Calculated properties

crystal; space group; system; theory; remark; result
Ge vacancy near the SiO₂/Ge(001) interface; -; 0.8 Å into the Ge from interface 1, at a site bonded to 2 Ge + 2 O; HSE; "one site in one model; one charge is only metastable; includes a wider rearrangement of the stack; not converged with the cell's size; this method missed its lab check"; "trap energy ET − EV for the +1/0 transition, referenced to the Ge valence band -0.28 eV; EC − Et (+1/0, Ge) 0.95 eV; (+1/0) charge transition level above the a-SiO₂ VBM 3.10 eV; depth of the (+1/0) defect level below the conduction band edge of amorphous SiO₂ 4.37 eV"
a-GaZnO (Ga:Zn = 1:5); -; "Zn atom (bonded to 3 O; to 4 O without the defect; 3.06 Å from the defect) at an O vacancy holding two H (charge 0; as two H on metals; the missing O was bonded to 2 Ga and 1 Zn; nearest metals Ga at 1.8 Å, Zn at 2.0 Å, Ga at 2.8 Å, Zn at 3.2 Å and Zn at 3.3 Å)"; r²SCAN; "such values missed their lab check; a learned potential made the glass; includes a lasting rearrangement of the glass"; "⁶⁷Zn quadrupolar coupling constant C_Q 50.1 MHz; EFG asymmetry parameter η 0.56"
Si0.5Ge0.5(100)-(2×1), with one H on each dimer atom; -; "Ti atom (in Cl3Ti; bonded to 3 Cl, and to Si of the surface) of the adsorbed product of the step Si-H* + TiCl4 → Si-TiCl3* + HCl, coverage 0.82 per nm²"; PBEsol ΔSCF on r²SCAN+rVV10 geometries; "its lab check passed, but had no case like this; one random arrangement of the alloy; its calibration, in a metal, may not carry over; the product may have lower forms; less sure, as electrons probably drifted into a level that the hole pulls down; less sure for a transition metal in a compound"; Ti 2p3/2 binding energy (referenced to the vacuum level of the adsorbate-free surface, calibrated to one measured line) 460.58 eV
4H-SiC; -; Hᵢ–Si_C, ground-state structure at each charge state q; HSE; not checked against measurements; "relaxation volume ΔV_rel of the -1 charge state, Fermi energy at the valence band edge 18.1 Å3; Ω_rel for q = -1 with EF at the conduction-band minimum 17.8 Å3; strain derivative of the defect formation energy, dE_f/dε, for biaxial tension in the (001) plane, q = -1, EF at the VBM -418 meV/%; strain derivative of the defect formation energy for uniaxial stress along [100] (tensile strain positive), charge state -1, EF at the VBM, minimum over defect orientations -168 meV/%; upper limit over orientations of the formation energy vs. tensile strain slope, uniaxial stress along [100], charge -1, Fermi energy at the valence band edge -164 meV/%"
a-InGaZnO (In:Ga:Zn = 1:1:4); -; "Zn atom (bonded to 4 O; to 5 O without the defect; 2.59 Å from the defect) at an O vacancy holding one H (charge -1; as H on metal; the missing O was bonded to 1 In, 1 Ga and 2 Zn; nearest metals Ga at 1.9 Å, Zn at 2.1 Å, In at 2.4 Å, Zn at 2.6 Å and In at 3.3 Å)"; r²SCAN; "such values missed their lab check; a learned potential made the glass; it may ionize in a larger cell; metals trap two of the electrons, and in HSE06 such forms are almost never as stable as charge +1"; "⁶⁷Zn quadrupolar coupling constant C_Q 16.9 MHz; EFG asymmetry parameter η 0.39"
β-Si₃N₄; -; V_N–C_N, on N bonded to 3 Si at 1.73 Å on average and N bonded to 3 Si at 1.74 Å on average, magnetization 1 μB per cell at charge +1 and 0 μB per cell at charge 0, not the lowest-energy form at charge +1; r²SCAN; "one charge is never the lowest (negative U); such values missed their lab check"; "ħΩ (charge +1, +1/0 configuration coordinate) 27 meV; lattice relaxation energy in charge state 0, starting from the relaxed structure of charge state +1 0.90 eV; Huang-Rhys parameter for charge state 0, from the relaxed geometry of charge state +1 30; ħΩ (charge 0, +1/0 configuration coordinate) 24 meV; PL band width W(0 K) for electron capture by the +1 state 0.46 eV"
unpassivated clean GaSb(110) surface; -; "reaction Sb(CH3)3(g) → Sb(CH3)2* + CH3* (dissociative adsorption; Sb(CH3)2 goes to the Sb atom and CH3 to the Ga atom) at two bonded surface atoms (bare Ga and bare Sb), cell cross-section 1.58 nm² parallel to the surface"; transition-state theory on rev-vdW-DF2//r²SCAN+rVV10; "r2SCAN+rVV10 missed its lab check on barriers; a higher saddle may lie on the way"; "log10 of the gas-surface reaction rate in s⁻¹ per free site at a reactant gas pressure of 1 Torr and 400 °C -5.9; log10 of the gas-surface reaction rate in s⁻¹ per free site at a reactant gas pressure of 1 Torr and 550 °C -4.6; log10 of the gas-surface reaction rate in s⁻¹ per free site at a reactant gas pressure of 1 Torr and 700 °C -3.6; lg(k/s⁻¹), adsorbed state → TS, at 400 °C 0.7; lg(k/s⁻¹), adsorbed state → TS, at 550 °C 3.0; lg(k/s⁻¹), adsorbed state → TS, at 700 °C 4.6"
GaAl3P4; P-43m; I on P's site, an ordered alloy; HSE; -; "ε(+2/0) − Ev 1.82 eV; Ec − ε(+2/0) 0.48 eV"
Ti substituting for Hf at the (011) twin boundary in monoclinic HfO2; -; charge 0, one solute atom per 1.13 nm²; r²SCAN; not checked against measurements; solute segregation energy to the energetically preferred site from a substitutional site in bulk HfO₂ (negative if bound) -0.42 eV
gaseous Ni(CO)4; -; name: tetracarbonylnickel; binary-encounter-Bethe (BEB) theory on G0W0 levels//ωB97X-D3(BJ); not checked against measurements; "ionization rate constant Kiz for Maxwellian electrons at Te = 2 eV 3.6e-16 m³/s; ionization rate constant Kiz for Maxwellian electrons at Te = 3 eV 2.4e-15 m³/s; ionization rate constant Kiz for Maxwellian electrons at Te = 5 eV 1.5e-14 m³/s; ionization rate constant Kiz for Maxwellian electrons at Te = 10 eV 8.4e-14 m³/s"
monoclinic ZrO₂; P2₁/c, No. 14; Ti_Zr–N_O, charge +3, at a 3-fold site of O, C1 symmetry, local vibrational mode: the only one; HSE06 at r²SCAN's lattice; its lab check passed, but had no case like this; ν_harm 990 cm^-1
the fourth intermediate in the aqueous cleavage of the Si-N bond of Si(NH2)2(OH)-NH2 (a cluster model of silicon nitride) by F⁻; -; "3 further explicit waters, etchant at 1 mol/L, associative path; at this point: adduct"; B3LYP-D4/C-PCM; -; "Si–N_LG distance (LG: leaving group) 1.772 Å; new-bond length d(Si–F) 1.735 Å; ∠(new ligand–central atom–leaving group) 91 degrees"
MoSi₂; I4/mmm, No. 139; cleavage through a sheet of Fe on Mo sites in the (001) plane, C11b-type structure, Fe coverage 2.44 nm⁻² (1 per 4 in-plane primitive cells), neutral supercell, cut across a 1.33 Å interplanar gap, both faces Si-terminated; r²SCAN; -; "maximum atomic moment m_max at a rigid cleavage opening of 2.2 Å 1.98 μ_B; maximum atomic moment m_max in the large-separation limit of rigid cleavage 1.97 μ_B"
one Pd dopant at a first-layer Rh lattice site of the Rh(111) slab; -; -; rev-vdW-DF2; -; "vertical offset of Pd above the highest atoms of the clean substrate 0.12 Å; Pd displacement from the ideal lattice site 0.12 Å; shortest d(Pd–Rh) 2.72 Å; partial charge on Pd from Bader analysis -0.13 e; largest shift in a host atom's position 0.03 Å"
a-InGaZnO (In:Ga:Zn = 2:3:1); -; "In atom (bonded to 6 O; 3.65 Å from the defect) at an O vacancy holding one H (charge -1; as H on metal; the missing O was bonded to 1 In and 2 Ga; nearest metals Ga at 1.7 Å, In at 1.8 Å, Ga at 2.1 Å, Ga at 3.0 Å and Ga at 3.5 Å)"; r²SCAN; "such values missed their lab check, which had only other elements; a learned potential made the glass; the structure isn't a minimum in HSE06; metals trap two of the electrons, and in HSE06 such forms are almost never as stable as charge +1; includes a lasting rearrangement of the glass"; "C_Q (e²qQ/h) of ¹¹⁵In 206 MHz; EFG asymmetry parameter η 0.21"
5-atom Pd nucleus on an Ag(111) substrate; -; most stable structure located, not reacted with the substrate; GGA-PBEsol; "the same calculation in r2SCAN+rVV10 missed its lab check; rests on an intact structure that is metastable against reacting with the surface"; "Eb/n relative to isolated adatoms (positive = attractive) 0.59 eV; E_(N−1) + E1 − EN (adsorbed clusters and isolated adatom) 0.88 eV; formation energy per atom relative to the bulk metal 0.88 eV; Eb/n relative to isolated gas-phase atoms (positive = bound) 3.57 eV; dissociation energy into adsorbed 3-atom and 2-atom clusters 1.24 eV"
hydrogen interstitial defect in a-In-Sn-O, In/Sn = 9/1; -; simulation cell of 153 atoms, sample ID 6; HISS + transition-state theory with r²SCAN prefactors; "a learned potential made the glass; the activation energy is too high, to judge by measurements on In-Ga-Zn oxides"; "activation energy of diffusion for the defect in the +1 charge state, 100–400 °C 1.59 eV; log D0 (base 10, D0 in cm²/s) from the Arrhenius relation D = D0 exp(-Ea/kT), q = +1, 100 to 400 °C -0.5"
wet-etch step in which aqueous H₃PO₄ breaks the In-O bond of In(OH)₂(H₂O)-OZn(OH)(H₂O)₂ (cluster model of an IGZO- or ITO-type oxide of In, Ga, Zn or Sn); -; 3 additional explicit water molecules, 1 M etchant, pathway in which the metal first binds the incoming group; ωB97M-V/SMD//B3LYP-D4; "this method missed its lab check; includes the metal's uptake of water; the metal may hold too few waters; forms with a further bridge, which can be much lower, were left out"; "relative electronic energy of the pre-reactive complex (separated reactants set to zero) -150.0 kJ/mol; electronic energy ΔE of the first TS (formation of the indium-oxygen bond) with the isolated reactants as zero -139.1 kJ/mol; electronic energy ΔE of the intact-bond intermediate with a new non-aqua ligand on the metal, measured from the isolated reactants -169.4 kJ/mol; electronic energy of TS2 (In-O bond cleavage and H transfer) relative to the separated reactants -126.7 kJ/mol; E_elec(PC) rel. to isolated reactants -160.1 kJ/mol"
an extra Au atom in amorphous Si2N2O; -; charge +1, Fermi level at mid-gap, mean over cells' lowest sites; DD-PBE0 on r²SCAN geometries; "not checked against measurements; a learned potential made the glass"; solution energy referenced to the isolated Au atom -0.40 eV
bixbyite In2O3; Ia-3; Sn on In's site next to interstitial O, charge 0, spin 1/2, on the In site with 6 O at a mean 2.19 Å, about C1 symmetry, nucleus: O with 1 Sn at 2.04 Å, 1 In at 2.11 Å and 1 O at 2.14 Å, part of the defect and with the most spin; DD-PBE0 on HSE06 geometries; this charge is never the stable one; "isotropic hyperfine interaction with the oxygen-17 nucleus -40.5 MHz; anisotropic ¹⁷O hyperfine coupling constant b (A∥ = a + 2b) -95.3 MHz; ¹⁷O CQ -10.2 MHz; site spin magnetisation (Voronoi-cell integration) 0.596 electrons"
alpha-Al2O3; R-3c; interstitial W, net spin 0 μB at charge +4 and 1 μB at charge +3; HISS; "the same atoms are lower as another defect; one charge is never the lowest (negative U); the spin is unsure; a lower electronic state was found; it has rearranged away from the named sites; this method missed its lab check"; "ε(+4/+3) − Ev 3.61 eV; Ec − ε(+4/+3) 5.84 eV"
cubic Y₂O₃; Ia-3, No. 206; N_O–N_O, ground-state structure at each charge state q; DD-r²SCAN; not checked against measurements; "relaxation volume ΔV_rel of the +2 charge state, Fermi energy at the valence band edge 6.6 Å3; Ω_rel for q = +2 with EF at the conduction-band minimum 15.9 Å3"
a-InGaZnO (In:Ga:Zn = 1:4:1); -; O atom (neighbours Ga at 1.84 Å (which has 4 O), Ga at 1.96 Å (5 O), In at 2.11 Å (5 O)), sample 3, generated by quenching, no defect introduced; r²SCAN; "not checked against measurements; a learned potential made the glass"; initial-state contribution to the O 1s binding energy shift from the average over O atoms in the defect-free film -0.35 eV
α-cristobalite SiO2(101) with 4.9 single silanols per nm²; -; band of the symmetric N-C stretch of CH3 bonded to N (3 modes per cell) at the reacting site before the step O-Mo(NMe2)3* → O-MoH(NMe2)2* + MeN=CH2 (earlier: Mo(NMe2)4 binds at O-H and loses NMe2 as HNMe2), 1.6 nm² cell; rev-vdW-DF2; such values missed their lab check in r2SCAN+rVV10; intensity-weighted band centre (harmonic) 910 cm^-1
IrSi; Pnma, No. 62; chromium diffusion by exchange with a vacancy, Ir-substitutional, in a pair with V_Ir, axes chosen so that c > a > b; r²SCAN; this method missed its lab check; activation energy of diffusion at a fixed vacancy concentration 3.00 eV
Pt2Si; I4/mmm; free-standing 1.29 nm thick (001) film, 9 atomic layers, both faces Si-terminated; RPBE on rescaled r²SCAN geometries; this method missed its lab check on elements' work functions; work function Φ 4.84 eV
a parallel bilayer of BN sliding from Ab Bc to Ab Ca stacking; -; under a vertical pressure of 0.5 GPa, sites lettered from the bottom, anions in capitals; optB86b-vdW; not checked against measurements; maximum interlayer shear stress 319 MPa
Hf_Mo near the a-HfO₂/monolayer MoS₂ interface; -; in monolayer MoS₂, 3.0 Å from interface 2, coordinated by 6 S; HSE06+D3(BJ); one site in one model; "net magnetic moment (spin only) in charge state +1 1 μ_B; distance from the Hf atom to its nearest bonded neighbor, S, in the +1 charge state 2.480 Å; IAO charge of the Hf atom, charge state +1 0.47 e; Hirshfeld spin population of the most spin-polarized atom, Mo, charge state +1 0.35 μ_B"
HfZrO4; Pc; Mn on Hf's site, polar orthorhombic phase, Hf and Zr in alternate (001) planes, charge 0, spin 3/2, about C1 symmetry, nucleus: Zr with 7 O at 2.03 to 2.31 Å, 3.38 Å from the atom with the most spin; HSE; not checked against measurements; "CQ(⁹¹Zr) -26.6 MHz; EFG asymmetry parameter η 0.77"
a-GaZnO (Ga:Zn = 5:1); -; "O atom (bonded to 3 Ga; 2.68 Å from the defect) at an O vacancy with one H 3.9 Å away (charge +1; as H on metal; the missing O was bonded to 3 Ga; the metals nearest to the vacant site are Ga at 1.8 Å, Ga at 2.1 Å, Ga at 2.4 Å, Ga at 2.9 Å and Ga at 3.2 Å)"; r²SCAN; "such values missed their lab check; a learned potential made the glass"; "¹⁷O NMR quadrupolar coupling parameter C_Q 5.44 MHz; EFG asymmetry parameter η 0.28"
a-InGaZnO (In:Ga:Zn = 4:1:1); -; "In atom (bonded to 6 O; 3.68 Å from the defect) at an O vacancy (charge +2; the missing O was bonded to 4 In; nearest metals In at 2.2 Å, In at 2.4 Å, In at 2.5 Å, In at 2.7 Å and In at 3.6 Å)"; r²SCAN; "not checked against measurements; a learned potential made the glass; without the cell's charged background, about 0.2 eV higher per unit of positive charge; with the core hole its sign may differ"; "initial-state contribution to the In 1s binding energy shift from the average over In atoms in the defect-free film 0.11 eV; In 1s BE shift (initial state only, same atom, defective minus pristine) 0.24 eV"
clean Ge(111)-2×2 adatom surface; -; "reaction Si3H8(g) → SiH(SiH3)2* + H* (dissociative adsorption; SiH(SiH3)2 goes to the Ge rest atom and H to the Ge adatom) at an adatom and the nearest rest atom (bare Ge and bare Ge), cell cross-section 1.66 nm² parallel to the surface"; HSE06-D3(BJ)//r²SCAN+rVV10; not checked against measurements; "adsorption energy of the reactant before it reacts (negative values mean binding) -0.70 eV; reaction energy relative to the separated reactants -0.70 eV"